Within r²SCAN+rVV10, P2Sr2Zn (Pmmn, no. 59) is found to have a calculated bandgap of 0.67 eV.
Cu2Mn5O12 (P-1) was studied in PBE, where its ρ_calc equals 4.85 g/cm³, its energy above the convex hull of competing phases equals 28 meV/atom and its E_coh equals 4.79 eV/atom.
Within PBEsol, CFe5Si3 (P6_3/mcm, no. 193) is found to have a ρ_calc of 6.80 g/cm³ and an electronic density of states at the Fermi level N(EF) of 0.67 per eV per atom.
Within r²SCAN, Zn5Se4S (R3m) is found to have a V/N of 22.1 Å^3/atom.